First-principles data

With r2SCAN+U+rVV10, we obtain for Tl2MnBr4 (P21/m) an average electron effective mass of 0.58 m_e.
With r2SCAN, we obtain for YGeSb (Cmcm) a density of states at the Fermi energy including spin-orbit interaction of 0.26 per eV per atom.
Calculations on KNaCdO2 (C2/c) with r2SCAN + spin-orbit coupling yield a spin-splitting energy ΔE (VB) of 0.00 meV, a VB spin-splitting coefficient α of 0.00 eV Å, a SOC-induced conduction-band spin splitting of 0.00 meV and a coefficient α of the linear-in-k spin splitting in the conduction band of 0.00 eV Å.
With r2SCAN, we obtain for Sr6Ag5In (Immm) an ε′(633 nm) of -1.6 and an imaginary dielectric function ε2(633 nm) of 5.7.